formula & symmetry & functional & result \\
\hline
Mg2NiP & Amm2 & DFT-r2SCAN & shear modulus 38.0 GPa; Young's modulus 98.6 GPa; Poisson ratio 0.30; density 3.56 g/cm³; hydrostatic bulk modulus 80.6 GPa; universal anisotropy index 0.54 \\
Sn$_3$Ca$_5$O & I4/mcm, No. 140 & DFT-r2SCAN & computed band gap with spin-orbit coupling 0.00 eV \\
Sn$_2$Ga$_3$CuCa$_3$ & P$\bar{6}$2m, No. 189 & DFT-r2SCAN & absorption of a small sphere in water (400 to 700 nm) 15 μm²/μm³; absorption of a small sphere in water (700 to 1350 nm) 4.3 μm²/μm³ \\
U2N3 & P-3m1 & DFT-r2SCAN & states at the Fermi level per eV per atom of its element (U 6d) 0.053; states at the Fermi level per eV per atom of its element (U 5f) 0.80; states at the Fermi level per eV per atom of its element (N 2p) 0.013 \\
RuW2Se4 & P-1 & r2SCAN with spin–orbit coupling & valence spin splitting 0.00 meV; valence spin splitting coefficient α 0.00 eV Å; conduction spin splitting 0.00 meV; conduction spin splitting coefficient α 0.00 eV Å \\
GaBiCa$_2$O$_6$ & P2$_1$/c, No. 14 & DFT-r2SCAN & bulk modulus 153 GPa \\
CrMgSi$_2$O$_6$ & C2/c, No. 15 & r2SCAN+U & field gradient Vzz (Mg) -3.79 ×10²¹ V/m²; field gradient's asymmetry (Mg) 0.07; quadrupole coupling size (Mg) 18.2 MHz; highest NQR line (Mg) 5.46 MHz; field gradient Vzz (Cr) 8.18 ×10²¹ V/m²; field gradient's asymmetry (Cr) 0.14 \\
LuAu3 & Pmmn & DFT-r2SCAN & volume 19.0 Å³/atom \\
Ba5Ga4Te4S7 & Imm2 & r2SCAN+rVV10 & distance to the next valence band 0.27 eV \\
Cu$_4$Pt$_7$Fe & C2/m, No. 12 & DFT-r2SCAN & magnetisation 0.33 T; spin polarisation at Fermi level -11 % \\
Ga$_6$PtSr & P4/mmm, No. 123 & DFT-r2SCAN & volume 19.4 Å³/atom \\
C16H24O6 & P-1 & r2SCAN+rVV10 & electron effective mass 3.80 m_e \\